Q: What does r2SCAN give for Sn on the Ni site at the (110) twin boundary in MnP-type NiSi (solute replacing Ni at 2.9 Å from the GB plane, coverage of 1 atom per 0.68 nm²) (remark: not checked against measurements)?
A: The ΔE_seg from a substitutional site in bulk NiSi (negative = attractive) is -0.18 eV.